DFT results

We ran DFT-PBEsol on a N_{O} center (site 4 of 4) in monazite-type CaSeO₄ (1 in 16) and found that its net spin moment of the cell is 1 μB and its largest spin moment on one atom is 0.571 μB.

We ran DFT-r2SCAN on an I_{Se} center (next to 1 Rh and 2 Sb) in a sheet of RhSbSe₄ (1 in 24) and found that its substitution energy is 0.4 eV.

We ran DFT-HSE06 on MgCdTe2 (R3m) and found that its calculated smallest direct gap is 2.084 eV.

When a Sb_{Ir} center in L10 VIr (1 in 16) is calculated with DFT-r2SCAN, the substitution energy is 1.0 eV.

We ran DFT-PBEsol on ordered Cd₀.₆Hg₀.₄S(100) surface (Imm2, orthorhombic) (8.3 Å film) and found that its electron affinity is 4.6 eV.

When Cs₂UO₄(100) surface (I4/mmm, tetragonal) (4.4 Å film) is calculated with DFT-HSE06, the electron affinity is 0.9 eV.

When a neutral V_{As} center (site 2 of 6) in InGaAl₄As₆ (Cm, monoclinic) (36-atom cell) is calculated with r2SCAN+D3(BJ)-ATM, the net spin moment of the cell is 1 μB and the largest spin moment on one atom is 0.113 μB.

We ran B1WC on Ca₃InN₃ (Cmcm, orthorhombic) and found that its calculated widest gap near the Fermi level is 1.022 eV and its calculated gap between filled and empty levels is 1.022 eV.